(11-20) wurtzite carborundum surface, H-terminated 12.3 Å slab
functional: GGA-PBEsol
distance between the film's outermost nuclei other than H: 10.74 Å
shortest distance between two atoms other than H: 1.871 Å

Ge (germanium), (110) face, H-terminated 6.0 Å slab
functional: GGA-PBEsol
distance between the film's outermost nuclei other than H: 3.935 Å
shortest distance between two atoms other than H: 2.441 Å

SiGe [Imm2], (100) surface, 7.9 Å film, hydrogen-capped
functional: GGA-PBEsol
distance between the film's outermost nuclei other than H: 5.847 Å
shortest distance between two atoms other than H: 2.342 Å

Si (elemental silicon), (001) face, H-terminated 5.4 Å slab
functional: GGA-PBEsol
distance between the film's outermost nuclei other than H: 4.021 Å
shortest distance between two atoms other than H: 2.338 Å